Simulation summary

With r²SCAN on r²SCAN+rVV10 geometries, we obtain for a C atom (in CH3AlCl; bonded to 3 H and Al) of the adsorbed product of the step O-H* + AlMe2Cl → O-AlMeCl* + CH4 on α-cristobalite SiO2 (101) with silanol number αOH = 4.9 nm⁻² (single silanols) (adsorbate coverage of 0.61 per nm²) (remark: the product may have lower forms) a Q_Bader of C (ground state) of -0.73 e, a Bader charge of C with the core hole (hole charge included) of -1.36 e and an increase in the adsorbate's Bader electron population with the core hole (an overestimate of the charge transfer) of 0.09. Calculations on gaseous Me2SO2 (name: dimethyl sulfone) with binary-encounter-Bethe (BEB) theory on Hartree-Fock orbitals with an ωB97M-V threshold (remark: not checked against measurements) yield an electron collisional ionisation rate coefficient in a Maxwellian plasma with kT_e = 2 eV of 8.8e-17 m³/s, an electron collisional ionisation rate coefficient in a Maxwellian plasma with kT_e = 3 eV of 9.7e-16 m³/s, an electron collisional ionisation rate coefficient in a Maxwellian plasma with kT_e = 5 eV of 8.3e-15 m³/s and an electron collisional ionisation rate coefficient in a Maxwellian plasma with kT_e = 10 eV of 5.5e-14 m³/s.